Computed values

Q: What does DFT-r2SCAN give for Au substituting for Hg (site 1 of 2) in MgCd3Hg2S6 in Cm (1 in 6)?
A: The ΔE_sub is 1.47 eV.

Q: What does DFT-r2SCAN give for Cd5S3Te2 in Imm2?
A: The CBM effective mass is 0.11 m0.

Q: What does DFT-r2SCAN give for a sheet of HfTaNb2S8?
A: The lattice constant a is 3.451 angstrom, the cell parameter along the b axis is 11.96 angstrom and the separation of the outermost nuclei along the surface normal is 3.109 angstrom.

Task: estimate the MACE-MPA-0 (machine-learned potential) result for Zn3CdO8 in R-3.
Answer: ΔEf -0.83 eV per atom

Task: estimate the N12 result for the (0 0 1) facet of scandium sesquiselenide in Fddd (5.7 Å film).
Answer: valence band maximum below the vacuum level 4.89 eV

Q: What does sX-LDA give for the (010) surface of Al2Te3 in Cc (6.3 Å film)?
A: The calculated bandgap is 1.40 eV.
Measurements on bulk Al2Te3 (phase not stated) find a band gap of 2.5 eV.

Q: What does DFT (LDA) give for Y3ZnAg2 in P-3m1?
A: The density of states N(E) averaged over approximately EF ± 0.4 eV is 0.886 states/eV per atom.

Q: What does TM give for Ni(Al) (site 1 of 3) in MnAl6 in Cmcm (1 in 24) (remark: doubtful: it includes the strain energy of another functional's geometry)?
A: The ΔE_sub is -0.17 eV.

Task: estimate the r2SCAN+rVV10 result for Bi substituting for As in chalcopyrite ZnGeAs2 in I-42d (1 in 16) (remark: doubtful: it includes the strain energy of another functional's geometry).
Answer: ΔE_sub 1.12 eV

Task: estimate the TM result for a (10-10) film of Ca6PdBi2 (about 7 Å thick (on the ordered crystal's own axes), with Mg for the outermost Ca).
Answer: work function φ 3.83 eV

Q: What does WC give for the (0 0 1) facet of ReSeTe in F-43m (15.3 Å film) (remark: doubtful: it includes the strain energy of another functional's geometry)?
A: The surface energy per unit area is 0.63 J/m².

Task: estimate the vdW-DF result for TiPt3S3Te3Se2 in Cm (remark: doubtful: it includes the strain energy of another functional's geometry).
Answer: mixing energy relative to TiPt3S3Se5 and TiPt3S3Te5 in the Cm structure 3.197 meV/atom